DFT results

[HISS+SOC] Sr2OTe(110) slab in Cmcm, #63, 12.2 Å film: electron affinity = 2.27 eV
[DFT (PBEsol)] PdNiSn4(101) slab in P4/mmm, #123, 14.6 Å film: surface energy = 0.68 J/m²
[r2SCAN meta-GGA] Co8SiGe3 in Pm, #6: calculated band gap = 0.00 eV
[DFT (PBEsol)] K5AuBi2 in R-3m, #166, Cs dopant on a K site (next to 6 Bi and 8 K), 1 in 20: substitution energy = -0.04 eV
[DFT (PBEsol)] YbCoIn5 in P4/mmm, #123, neutral interstitial Co, 28-atom cell (remark: doubtful: the average over energy may be far from the value at the Fermi level itself, and can even change the other way): density of states within about 0.4 eV of the Fermi level = 1.345 states/eV per atom
[DFT (PBEsol)] LaBiO2Se in P21/m, (010) surface, 8.1 Å film: surface energy = 0.59 J/m²
[SevenNet-l3i5 (machine-learned potential)] Co2PdNi6 in C2/m, #12: formation energy = 0.04 eV per atom
[HSE06 hybrid DFT] BaCa2Sn(110) slab in Cmcm, #63, 9.5 Å film: calculated band gap = 0.00 eV
[HSE06 hybrid DFT] Pt6NiZn2(001) slab in Fmmm, #69, 11.7 Å film: work function = 5.26 eV
[SevenNet-l3i5+D3(BJ) (machine-learned potential)] ThZr3N4I4 in I4mm, #107: bulk modulus = 38 GPa
[HSE06 hybrid DFT] InAl3As3Sb in P1, #1, neutral Al-site vacancy (next to 3 As and 1 Sb), 32-atom cell, from the pure elements (remark: doubtful: it includes the strain energy of another functional's geometry): formation energy = 4.48 eV
[HSE06 hybrid DFT] Cd2ZnSeTe2(100) slab in I-4m2, #119, 11.0 Å film: electron affinity = 3.75 eV
[DFT (PBEsol)] TeSe5 in C2, #5, neutral interstitial Te, 36-atom cell, Te-rich: formation energy = 1.95 eV
[PET-MAD-S 1.6+D3(BJ) (machine-learned potential)] Nb4Rh5As5 in I-4, #82, Sb dopant on an As site (8-fold site), 1 in 15: substitution energy = 0.14 eV
[BEEF-vdW] Sc2PdCu in P4/mmm, #123, neutral Sc on the Cu site, 32-atom cell: density of states within about 0.4 eV of the Fermi level = 0.906 states/eV per atom
[HSE06 hybrid DFT] Ca2Mn2O2SSe in P1, #1, neutral Se-site vacancy, 32-atom cell: calculated widest gap near the Fermi level = 2.338 eV, calculated gap between filled and empty levels = 2.338 eV, net spin moment of the cell = 0.000 μB, largest spin moment on one atom = 4.153 μB